Calculated properties

We ran scalar-relativistic MP2 on a single gas-phase pair of neutral V atoms (lowest electronic state found, relative to the separated-atom limit) (remark: not checked against measurements; far from CCSD(T), as second order isn't enough) and found that its E_int at R = 1.6 Å is -14.18 eV.

We ran r²SCAN on the Zn-decorated Σ9 (221)[1-10] symmetric tilt grain boundary in bcc Mo (substitutional (Mo replaced), solute loading 1.12 atoms per nm²) and found that its minimum Zn-Mo internuclear distance is 2.44 angstrom, its q_Bader(Zn solute) is -0.43 e and its grain boundary expansion relative to the clean boundary, measured along the boundary normal is -0.03 angstrom.

When an O atom (of a hydroxyl; neighbours Ga at 1.89 Å (which has 4 O), Zn at 2.00 Å (4 O); H at 0.969 Å; 0.97 Å from the defect) at interstitial H (charge +1; as a hydroxyl; nearest metals Ga at 2.4 Å, Zn at 2.4 Å, Ga at 2.6 Å, In at 2.9 Å and Ga at 3.1 Å) in In-Ga-Zn oxide (amorphous, 1:3:6 metal atomic ratio) is calculated with HSE06 on r²SCAN geometries (remark: such values missed their lab check; a learned potential made the glass), the electric quadrupole coupling constant C_Q of the O-17 nucleus is -6.57 MHz and the electric-field-gradient (EFG) asymmetry η is 0.73.

We ran transition-state theory on r²SCAN+rVV10 on the reaction Hf(MeCp)2Me2 → Hf(MeCp)2Me* + Me* (Hf(MeCp)2Me2 = dimethylbis(methylcyclopentadienyl)hafnium) on amorphous TiO₂ with 4.1 OH/nm² (cell footprint 1.46 nm², gas pressure set to 10 Pa) (remark: this method missed its lab check on sticking probabilities; a lower path may exist; one patch of a glass that a learned potential made; the saddle may be that of another motion; with estimated vibrations) and found that its log10(A / s⁻¹) for the reaction from the adsorbed state at 250 °C is 11.8 and its log10 of the rate constant from the adsorbed state in s⁻¹ at 250 °C is 5.1.

When the reaction MoO2Cl2 → MoO2Cl* + Cl* at a full inhibitor layer of trimethoxy(propyl)silane (bound by Si(nPr)(OMe)3 → SiC6H15O3* + ½ H2; 1.9 per nm²), less one molecule per cell, on clean Ru(0001) (cell footprint 1.57 nm², gas pressure set to 10 Pa) is calculated with transition-state theory on optB88-vdW//r²SCAN+rVV10 (remark: not checked against measurements; an upper limit; with estimated vibrations), the decadic logarithm of the reaction probability per incident molecule at 400 °C is 0.0.

We ran r²SCAN-D4//ωB97X-D3(BJ) on the gas-phase dissociative electron attachment e⁻ + NiCl2(py) → NiCl(py)⁻ + Cl (py: pyridine) (remark: not checked against measurements) and found that its minimum energy thermochemically required for the reaction at 0 K is 2.18 eV.

When Os on Pt(110) in pseudomorphic registry is calculated with RPBE (remark: the same calculation in r2SCAN+rVV10 missed its lab check on wetting; includes a change of the substrate itself), the per-atom energy of deposited monolayer 1 relative to the unstrained bulk metal (negative if the film wets the substrate) is 1.21 eV, the formation energy of the first monolayer per unit area, from the bulk metal and the bare substrate is 1.73 J m⁻², the binding energy per atom of the first monolayer relative to free atoms (positive = bound) is 6.38 eV and the energy per atom to bury the first monolayer beneath the top substrate layer is -0.64 eV.

When an excess Ga atom in non-crystalline W₂N (geometry-optimized from the largest cavities, site average) is calculated with RPBE on r²SCAN geometries (remark: not checked against measurements; a learned potential made the glass; the glass settled further at some sites), the E_sol vs. bulk Ga is 0.48 eV.